antiperovskite Ca<sub>3</sub>OPb, (1 1 0)-oriented surface by r²SCAN => E<sub>vac</sub> − E<sub>VBM</sub> 1.90 eV
monoclinic AgCaO<sub>4</sub>RbSn (P2<sub>1</sub>/m), (1 1 -2)-oriented surface by r²SCAN => E<sub>vac</sub> − E<sub>VBM</sub> 4.01 eV
Cs8 I6 Pd1(100) slab (P4/mmm, tetragonal) by r²SCAN+rVV10 => E<sub>vac</sub> − E<sub>VBM</sub> 2.54 eV
monoclinic GeMgO<sub>3</sub> (C2/m), (1 0 0)-oriented surface by r²SCAN => E<sub>vac</sub> − E<sub>VBM</sub> 8.23 eV